[BEEF-vdW] CaNi2AlAs (space group I-4m2, no. 119): computed band gap = 0.00 eV